First-principles data

Within EAM (force field), the orthorhombic TiTa5W6(0 0 1) surface (No. 71) (13.6-Å-thick slab) is found to have a surface energy of 2.3 J/m².